Al at the Σ3 (112)[1-10] symmetric tilt grain boundary (coherent twin) in bcc Mo, with 1.37 solute atoms per square nanometre | PBEsol (remark: the same calculation in r2SCAN missed its lab check; the solute's site lies off the boundary plane) | segregation energy at the most stable site, relative to the most stable site in bulk Mo (negative = bound): 0.01 eV